Simulation summary

## MgAlGaO4 (Imma)
HSE06 results
ΔE<sub>f</sub>: -2.70 eV per atom

## copper metasilicate (Pmma, #51)
SOGGA results
remark: not the ground state
total magnetic moment per atom: 0.20 Bohr magnetons per atom

## MnRh2TeO8 (P2/m), neutral Mn-on-Rh antisite, 24-atom cell, from the pure elements
HSE06 results
remark: doubtful: it includes the strain energy of another functional's geometry
E<sub>form</sub>: -2.39 eV

## La3 O7 Sb1 (Cmcm, #63), neutral hydrogen interstitial defect (H<sub>i</sub>), 44-atom host supercell
GAM results
cell spin magnetic moment: 1 Bohr magnetons
maximum spin magnetic moment on a single atom: 0.250 Bohr magnetons

## Fr1 Na2 S4 Sb1 (I-42m, #121)
HSE06 results
ΔE<sub>f</sub>: -0.91 eV per atom

## CsNaPH (P3m1), (11-20) surface, 5.1 Å film
HISS results
calculated lowest direct band-gap energy E<sub>dir</sub>: 1.163 eV

## H1 Lu1 O1 Se1 (P2<sub>1</sub>/m, #11)
SCAN results
calculated E<sub>gap</sub>: 2.55 eV

## (111)-oriented Fe3 Sn1 surface (Pm-3m, #221), 4.3 Å thick film
PBEsol results
total magnetic moment per atom: 1.84 Bohr magnetons per atom

## (110)-oriented Au2 Mg1 Mn1 surface (P4/mmm, #123), 9.1 Å thick film
MACE-MPA-0 (machine-learned potential) results
surface energy per unit area: 0.79 J/m^2

## Br4 Cs3 In1 (I4/mmm, #139)
PBEsol results
ΔE<sub>f</sub>: -1.58 eV per atom

## Sr<sub>2</sub>MnSi<sub>2</sub>O<sub>7</sub> melilite, neutral strontium antisite on the manganese site (SrMn), 48-atom host supercell
PBEsol+DMFT results
highest long-lived on-site d-electron moment in the paramagnetic (PM) phase: 4.833 Bohr magnetons
maximum short-time (τ = 0) d-shell moment: 4.849 Bohr magnetons

## TaW3S5Se3 (Cm), neutral Se-on-W antisite (site 2 of 3), 24-atom cell
MS-PBEl results
density of states within about 0.4 eV of the Fermi energy: 0.174 states/eV per atom

## (11-20)-oriented As2 Ba1 La1 Ni2 surface (P-3m1, #164), 8.2 Å thick film
r2SCAN results
calculated E<sub>gap</sub>: 0.00 eV

## C3 Nb1 Ti5 (C2/m, #12), magnesium-for-titanium substitution (MgTi) (site 2 of 4), 1 of 20 replaced
PET-OMat-S (machine-learned potential) results
energy of substitution: 2.14 eV

## CoGa2Al6 (P31m), neutral Ga vacancy, 54-atom cell
rev-vdW-DF2 results
density of states within about 0.4 eV of the Fermi energy: 0.347 states/eV per atom

## W4MoS6Te4 (Cm), sheet, 2 layers
HISS+SOC results
calculated E<sub>gap</sub>: 1.07 eV

## Cu1 La2 Si2 Zn1 (P-6m2, #187), neutral silicon antisite on the copper site (SiCu), 24-atom supercell, referenced to the pure elements
r2SCAN results
E<sub>form</sub>: -0.95 eV

## Zr5Si2As (Fmmm), neutral N interstitial, 32-atom cell, from the pure elements
HSE06 results
remark: doubtful: it includes the strain energy of another functional's geometry
E<sub>form</sub>: -2.51 eV

## Al3 Pt5 (Pbam, #55), palladium-for-platinum substitution (PdPt) (next to 5 Al and 7 Pt), 1 of 20 replaced
optB88-vdW results
density of states within about 0.4 eV of the Fermi energy: 0.290 states/eV per atom

## Pb7Se5Te2 (C2/m), neutral Se vacancy (site 3 of 3), 42-atom cell
HSE06 results
calculated maximum gap around the Fermi energy: 0.655 eV
calculated HOMO-LUMO energy gap ΔE<sub>HL</sub>: 0.655 eV

## Al1 Ca3 O1 (Pm-3m, #221), iron-for-aluminum substitution (FeAl), with 12.5% iron
BLYP+SOC results
density of states within about 0.4 eV of the Fermi energy: 0.649 states/eV per atom
maximum spin magnetic moment on a single atom: 2.363 Bohr magnetons
magnitude of the largest atomic orbital magnetic moment: 0.205 Bohr magnetons

## Nb3 Se1 Te7 W1 (Cm, #8)
rVV10 results
unit-cell parameter a: 6.350 angstrom
lattice parameter b: 3.666 angstrom
lattice parameter c: 27.88 angstrom

## (100)-oriented F1 In1 O3 Se1 surface (P-1, #2), 8.2 Å thick film
TASK results
valence band maximum below the vacuum level: 7.87 eV

## Cd7 Se5 Te2 (R3m, #160), neutral vacant cadmium site (VCd) (site 7 of 7), 42-atom host supercell
r2SCAN results
calculated maximum gap around the Fermi energy: 0.612 eV
calculated HOMO-LUMO energy gap ΔE<sub>HL</sub>: 0.000 eV

## Cd2 Hg1 Mg1 S4 (I-42m, #121), phosphorus-for-sulfur substitution (PS), 1 of 16 replaced
PBEsol0 results
remark: doubtful: the run may have ended in a false, metastable or unconverged electronic or spin state
calculated maximum gap around the Fermi energy: 1.281 eV
calculated HOMO-LUMO energy gap ΔE<sub>HL</sub>: 0.000 eV

## (001)-oriented orthorhombic cesium permanganate surface (Pnma, #62), 4.0 Å thick film
LDA results
calculated E<sub>gap</sub>: 2.37 eV

## Ag1 Ca1 La1 Mg1 (P4mm, #99), neutral vacant lanthanum site (VLa), 32-atom supercell, referenced to the pure elements
LDA results
remark: doubtful: it includes the strain energy of another functional's geometry
E<sub>form</sub>: 1.47 eV

## Co6Al5CdSi3 (P31m), middle pair
HSE12s results
remark: doubtful: it includes the strain energy of another functional's geometry
pair binding energy (negative = bound): -0.239 eV

## As4 Ge1 Hg2 Sn1 (I-4, #82), zinc-for-mercury substitution (ZnHg) (site 1 of 2), 1 of 8 replaced
PBEsol results
remark: doubtful: the k-points may have missed a band edge, or a crossing of bands
calculated HOMO-LUMO energy gap ΔE<sub>HL</sub>: 0.000 eV

## Ga2 La5 (C2/c, #15), indium-for-gallium substitution (InGa), 1 of 8 replaced
PBEsol results
density of states within about 0.4 eV of the Fermi energy: 1.172 states/eV per atom

## Cr2 Fe1 Ru1 V12 (I4/mmm, #139)
r2SCAN results
power reflection coefficient at 589 nm: 61.33 %

## Al1 Ga2 N5 Sc2 (C2/m, #12), carbon-for-nitrogen substitution (CN) (next to 4 Ga and 2 Sc), 1 of 15 replaced
HSE06 results
calculated maximum gap around the Fermi energy: 2.407 eV
calculated HOMO-LUMO energy gap ΔE<sub>HL</sub>: 0.000 eV